First-principles data

- the reaction NiCp(NO)* → Ni(cyclo[CCHCHCHCH])(NO)* + H* on Ni-terminated δ-Ni2Si(100) (axes b < a < c): harmonic transition-state theory on optB88-vdW//rev-vdW-DF2 (remark: the same calculation in rev-vdW-DF2 missed its lab check on barriers; an adsorbate's ring lies on the surface, and has nearly left its metal) 200 °C forward rate constant, log10(k/s⁻¹) 2.6, 300 °C forward rate constant, log10(k/s⁻¹) 4.5, 400 °C forward rate constant, log10(k/s⁻¹) 5.9, 300 °C reverse rate constant per site at unit coverages, log10(k/s⁻¹) 10.3
- a-Al2O3 (7.2 OH/nm²), surface Al atom (bonded to 4 O, and to O of the adsorbate; 1.8 Å below the adsorbate-free surface's top heavy atom) beside intact adsorbed BuPO3H2, coverage 0.45 per nm²: HSE06 ΔSCF on r2SCAN+rVV10 geometries (remark: its lab check passed, but had no case like this; one small patch, and a learned potential made the glass; the surface is metastable, as it has a lower form) EB(Al 2p3/2) − EB(substrate Al 2p3/2) 0.65 eV
- 4H-SiC(0001) with every top-layer Si capped by one OH, reaction O-H* + TiCl4 → O-TiCl3* + HCl (first ligand exchange), 0.98 nm² cell: HSE06-D3(BJ)//r2SCAN+rVV10 with a ωB97M-V cluster correction (remark: not checked against measurements; on the hexagonally stacked one of this polytype's two terraces) pre-reaction adsorption energy (negative = energetically favorable) -0.51 eV, ΔE_rxn (separated reactants → separated products) -0.55 eV, energy change on going from infinitely separated reactants to surface-bound products, before any desorb -0.88 eV, desorption energy of the gas-phase product 0.33 eV
- diffusion of Ag along the Rh(111)–α-Al2O3(0001) coincidence boundary, Al2O3 being Al-terminated, matched at 3:1 surface cells, rotated by 30°, Al2O3 strained by -2.2% and -2.2%: RPBE (remark: the same calculation in r2SCAN missed its lab check; an idealized interface; the cell's two interfaces act on each other across the thin layer) segregation energy relative to the most stable site in bulk Rh (negative = favourable) -0.39 eV
- one Zn atom on a free-standing trigonal-prismatic (1H) MoTe2 monolayer lacking one Te atom in the upper face and the Te atom directly beneath it, where it lands: r2SCAN+rVV10 Bader partial charge of zinc 0.18 e, Hirshfeld moment on Zn 0.00 Bohr magnetons, total magnetic moment 0.0 Bohr magnetons, nearest-neighbour Zn–Mo distance 2.56 angstrom
- α-MoO3(010) (initially bare) at a coverage of 5.4 HCl/nm², 1.29 nm² cell: r2SCAN+rVV10 (remark: a rebuilt layer, which a real surface needn't reach; the slab may be too thin) mean net atomic charge (Bader) of added Cl with 1 Mo neighbours -0.45 e, mean bonded Cl-Mo interatomic distance, added Cl attached to 1 Mo 2.268 angstrom
- amorphous InGaZnO4 (cooled at 3 K/ps), Ga atom (bonded to 4 O; 3.87 Å from the defect) at an O vacancy (charge +2; the missing O was bonded to 1 In, 1 Ga and 1 Zn; nearest metals In at 2.1 Å, Ga at 2.4 Å, Zn at 2.7 Å, Ga at 3.6 Å and Ga at 3.7 Å): LAK on r2SCAN geometries (remark: such values missed their lab check; a learned potential made the glass; includes a lasting rearrangement of the glass; the sign means little, as η is near 1) quadrupole interaction constant C_Q of the ⁷¹Ga nucleus -13.6 MHz
- HCOOH* decomposition to HCOO* + H* over Ir(111) in the presence of coadsorbed ethylcyclopentadienyl (EtCp) at 1.9 nm⁻², 1.61 nm² cell: RPBE//rev-vdW-DF2 (remark: any barrier to entering the layer is left out) transition-state energy referenced to the vapour-phase reactant 0.55 eV
- one Nb atom on free-standing monolayer 1H-WSe2 with O in place of one Se of the upper face: rev-vdW-DF2 on r2SCAN+rVV10 geometries (remark: not checked against measurements; a trap on the path costs more to leave; from below, a trap on the path costs more to leave; the highest hop lies on one face, not in the crossing; assumes that the spin changes freely) penetration barrier from above, relative to the landing site 0.78 eV, Ea for penetration of the sheet from below, from the landing site 0.18 eV
- amorphous In-Ga oxide (In:Ga = 1:2), Ga atom (bonded to 4 O; 3.52 Å from the defect) at an O vacancy (charge +2; the missing O was bonded to 2 Ga; nearest metals Ga at 2.2 Å, Ga at 2.7 Å, Ga at 2.9 Å, In at 3.4 Å and In at 3.5 Å): r2SCAN (remark: not checked against measurements; a learned potential made the glass; without the cell's charged background, about 0.2 eV higher per unit of positive charge; with the core hole its sign may differ) Ga 1s XPS binding energy shift (initial-state approximation) referenced to the mean of all Ga sites in the defect-free film 0.21 eV, initial-state Ga 1s core-level shift (CLS) from the same atom's binding energy in the pristine structure 0.08 eV
- O vacancy with added 2 H near the interface of SiO2 on Si(001) (model 2), 5.2 Å into the amorphous SiO2 from interface 1: r2SCAN (remark: one site in one model; shallow levels aren't counted) stable charge state throughout the Si band gap 0.00 e
- amorphous Ga-Zn oxide (Ga:Zn = 1:1), O atom (bonded to 2 Ga and 2 Zn at 1.90 to 2.27 Å), defect-free, quenched sample 7: HSE06 on r2SCAN geometries (remark: such values missed their lab check; a learned potential made the glass) ¹⁷O quadrupole coupling C_Q (eQV_zz/h) -3.44 MHz
- OH-terminated m-ZrO2(001) (7.5 bridging OH nm⁻²), Zr atom (in C9H24N3Zr; bonded to 3 N, and to 3 O of the surface) of the adsorbed product of the step O-H* + Zr(NEtMe)4 → O-Zr(NEtMe)3* + HNEtMe, coverage 0.93 per nm²: PBEsol ΔSCF on r2SCAN+rVV10 geometries (remark: its lab check passed, but had no case like this; its calibration, in a metal, may not carry over; the product may have lower forms; less sure for a transition metal in a compound) Zr 3d5/2 binding energy (referenced to the vacuum level of the adsorbate-free surface, calibrated to one measured line) 185.33 eV
- zinc-blende GaAs, defect pair of a Se substitutional on As and H in an interstitial position, charge +1, spin 1/2, about C3v symmetry, nucleus: H with 1 Ga at 1.69 Å and 1 Se at 1.76 Å, part of the defect, 1.76 Å from the atom with the most spin: PBEsol on HSE06 geometries (remark: this charge is never the stable one) ¹H Fermi contact coupling 194 MHz, axial component b of the ¹H hyperfine tensor (with A∥ = a + 2b) 12.7 MHz, integrated spin magnetization in the atom's Voronoi volume 0.202 electrons
- Zr substituting for Al at the Σ5 (310)[001] symmetric tilt grain boundary in θ-CuAl2, substituting for Al 1.3 Å from the boundary plane, one solute atom per 0.91 nm²: r2SCAN (remark: not checked against measurements) segregation energy relative to a substitutional site in bulk CuAl2 (negative = favorable segregation) -0.28 eV
- the aqueous cleavage of the Si-Si bond of SiHF-Si on an edge of a ten-atom cage cut from silicon and capped with H, as on a (100) face (a cluster model of silicon) by HF with H3O⁺, 3 further explicit waters, etchant at 1 mol/L, its parts already together, an alternative to the lowest path found, associative path: LC-ωPBE-D3(BJ)/SMD//B3LYP-D4 (remark: this method missed its lab check; the vibrations don't confirm a saddle) free energy of activation ΔG_act (25 °C, max. rise from reactants or any prior minimum) 127.6 kJ mol⁻¹